non-crystalline In–Ga–Zn oxide with [In]:[Ga]:[Zn] = 1:4:1, pristine | r2SCAN with semicore states (remark: such values missed their lab check, which had only other elements; a learned potential made the glass) | ¹¹⁵In ⟨abs(C_Q)⟩ (mean over 8 quenched cells): 217 MHz | ¹¹⁵In NMR quadrupolar coupling C_Q (mean absolute value, minimum over 8 melt-quench models): 185 MHz | highest per-sample mean magnitude of the ¹¹⁵In nuclear quadrupole coupling constant C_Q across 8 quenched samples: 245 MHz | 1σ inter-sample scatter of the mean ¹¹⁵In NQCC magnitude, C_Q, over 8 quenched models: 21 MHz
non-crystalline In–Ga–Zn oxide with [In]:[Ga]:[Zn] = 1:2:1, 18 In atoms, pristine, quenched model 7 | LAK on r2SCAN geometries (remark: such values missed their lab check, which had only other elements; a learned potential made the glass) | ¹¹⁵In C_Q magnitude averaged over all sites: 194 MHz | average absolute nuclear quadrupole coupling constant (C_Q) of ¹¹⁵In for the 6 sites with 5-fold oxygen coordination: 204 MHz | average absolute nuclear quadrupole coupling constant (C_Q) of ¹¹⁵In for the 11 sites with 6-fold oxygen coordination: 192 MHz